Calculated properties

Crystal & Space group & Case & Method & Remark & Result & expt. \\
\hline
GeSi$_{7}$ & C2/m & substitutional P on the Ge site (P$_\text{Ge}$), 1/6 substitution & PET-MAD-S 1.6 (machine-learned potential) & - & substitution energy 0.13 eV & - \\
V$_{2}$Pt$_{2}$S$_{3}$Se$_{5}$ & Cm & substitutional Cl on the S site (Cl$_\text{S}$) (site 2 of 3), 1/6 substitution & HSE06+D3(BJ) & - & calculated max. energy gap near E$_{F}$ 0.382 eV; calculated gap between the highest occupied and lowest unoccupied levels 0.382 eV; net spin magnetic moment per cell 5 Bohr magnetons; largest atomic spin magnetic moment 1.908 Bohr magnetons & - \\
Ag$_{2}$Cu$_{7}$ & I4/mmm & - & SevenNet-0 (machine-learned potential) & - & atomic volume 13.2 Å³/atom & - \\
Sc$_{4}$CoNi$_{3}$ & P4/mmm & (110)-oriented surface, 4.4 Å thin film & DFT (r2SCAN) & - & DOS near E$_{F}$ (about ±0.2 eV) 0.834 states/eV per atom; spin polarization around the Fermi energy -17.49 %; largest atomic spin magnetic moment 1.187 Bohr magnetons & - \\
Ti3Nb3Al10 & Cmmm & neutral Ti vacancy (next to 8 Al and 4 Ti), 32-atom cell, from the pure elements & DFT (LDA) & doubtful: it includes the strain energy of another functional's geometry & formation energy 1.96 eV & - \\
Sc$_{2}$FeAu & P4/mmm & neutral Sc vacancy defect (Vac$_\text{Sc}$), vs. pure elements, 32 atoms/cell & TM & doubtful: it includes the strain energy of another functional's geometry & formation energy 3.52 eV & - \\
Sr$_{2}$Pb & Pnma & (001)-oriented surface, 10.1 Å thin film & HISS+SOC & doubtful: the k-points may have missed a band edge, or a crossing of bands & valence band maximum below the vacuum level 2.69 eV & - \\
AgNCO & P2$_{1}$/m & 2D sheet, number of layers: 3 & GAM & - & calculated E$_{g}$ 2.99 eV & - \\
Al$_{8}$P$_{7}$As & Amm2 & substitutional Ga on the Al site (Ga$_\text{Al}$) (site 6 of 6), 1/16 substitution & PET-OMat-S+D3(BJ) (machine-learned potential) & - & substitution energy 0.36 eV & - \\
In3P2As & Cc & - & DFT (LDA) & doubtful: the gap is so narrow that the bands may be crossed or inverted & calculated lowest direct bandgap 0.017 eV & - \\
NiAuSn$_{6}$ & C2/m & - & DFT (LDA) & doubtful: it includes the strain energy of another functional's geometry & formation energy from the elements -0.12 eV atom⁻¹ & - \\
Mg$_{3}$Y$_{3}$Cu$_{2}$Ga & P$\bar{6}$2m & (10$\bar{1}$0)-oriented surface, 19.3 Å thin film & DFT (r2SCAN) & - & vacuum work function 3.18 eV & - \\
Mn3FeB2C2 & Pm & - & DFT (PBEsol) & - & DOS near E$_{F}$ (about ±0.4 eV) 0.677 states/eV per atom; spin polarization around the Fermi energy -21.19 %; isotropic shear modulus μ (Hill approximation) 145.6 GPa; Young's modulus (Voigt–Reuss–Hill average) 380.7 GPa; ω$_{max}$(Γ) of the simulation cell 765.4 cm-1; largest atomic spin magnetic moment 1.522 Bohr magnetons & - \\
bismuth pyrotitanate & C2/m & (110)-oriented surface, 11.2 Å thin film & DFT (PBEsol) & - & calculated lowest direct bandgap 2.569 eV & bulk Bi2Ti2O7 (Fd-3m): band gap 3.0 eV \\
kesterite-type Cu$_{2}$ZnGeTe$_{4}$ & - & substitutional Mn on the Zn site (Mn$_\text{Zn}$), 1/4 substitution & DFT (PBEsol) & doubtful: the moment doesn't fit the electron count, so bands are partly filled on this k-mesh & net spin magnetic moment per cell 4.63 Bohr magnetons; largest atomic spin magnetic moment 4.026 Bohr magnetons & - \\
TaTiPtAl$_{3}$ & P6$_{3}$mc & - & DFT (PBEsol) & - & calculated E$_{g}$ 0.00 eV & - \\
monostrontium ruthenate & C222$_{1}$ & neutral Sr vacancy defect (Vac$_\text{Sr}$) (10-fold site), supercell size: 40 atoms & DFT (r2SCAN) & - & DOS near E$_{F}$ (about ±0.4 eV) 0.574 states/eV per atom & - \\
Ti$_{8}$CN$_{4}$ & R$\bar{3}$m & substitutional Mn on the Ti site (Mn$_\text{Ti}$) (3-fold site), 1/16 substitution & DFT (r2SCAN) & - & DOS near E$_{F}$ (about ±0.4 eV) 0.500 states/eV per atom; spin polarization around the Fermi energy -2.68 %; net spin magnetic moment per cell 3.094 Bohr magnetons; largest atomic spin magnetic moment 3.387 Bohr magnetons & - \\
Cs$_{3}$SbTe$_{3}$ & R3m & substitutional Pb on the Sb site (Pb$_\text{Sb}$), 1/4 substitution & PBE0 & doubtful & calculated max. energy gap near E$_{F}$ 1.470 eV & - \\
CmO$_{2}$ & Fm$\bar{3}$m & - & LDA+U & doubtful & calculated E$_{g}$ 0.00 eV & - \\
Hf$_{4}$PdCu & P4/mmm & (110)-oriented surface, 6.7 Å thin film & DFT (r2SCAN) & - & surface energy σ 2.02 J/m² & - \\
MgPtPd$_{4}$ & Cmmm & (010)-oriented surface, 11.6 Å thin film & DFT (PBEsol) & - & surface energy σ 1.85 J/m² & - \\
ThNiPb & F-43m & - & SevenNet-l3i5 (machine-learned potential) & without LO-TO splitting & highest Γ-point phonon frequency 119 cm-1 & - \\
CsRb$_{2}$MgBr$_{5}$ & Immm & - & hybrid DFT (HSE06) & - & a 5.317 Å; b lattice parameter 8.000 Å; c lattice constant 16.07 Å & - \\
LiLa$_{2}$FeO$_{6}$ & R$\bar{3}$ & substitutional S on the O site (S$_\text{O}$), doped with 8.33% sulfur & r²SCAN+rVV10 & not the ground state & net spin magnetic moment per cell 6 Bohr magnetons; largest atomic spin magnetic moment 2.472 Bohr magnetons & - \\
Ni$_{3}$Fe & P6$_{3}$/mmc & - & DFT (PBEsol) & - & formation energy from the elements -0.07 eV atom⁻¹ & - \\
Rb$_{2}$TlBr$_{3}$ & Immm & (100)-oriented surface, 9.5 Å thin film & hybrid DFT (HSE06) & - & surface energy σ 0.16 J/m² & - \\
MgScAu$_{2}$ & Fm$\bar{3}$m & (110)-oriented surface, 11.7 Å thin film & hybrid DFT (HSE06) & - & vacuum work function 3.88 eV & - \\
MgHgZn$_{2}$Se$_{4}$ & I$\bar{4}$2m & - & PET-OMat-S+D3(BJ) (machine-learned potential) & - & atomic volume 25.0 Å³/atom & - \\
Ti$_{6}$MnP$_{2}$ & P$\bar{6}$2m & - & PET-OMat-S (machine-learned potential) & - & atomic volume 14.8 Å³/atom & - \\
Au3Cu3Ga & P63/m & (0001) surface, 11.2 Å film & DFT (PBEsol) & - & DOS near E$_{F}$ (about ±0.2 eV) 0.324 states/eV per atom & - \\
InSbTe$_{2}$ & - & substitutional Se on the Te site (Se$_\text{Te}$) (5-fold site) in a sheet, 1/16 substitution & hybrid DFT (HSE06) & doubtful: it includes the strain energy of another functional's geometry & substitution energy -0.26 eV & - \\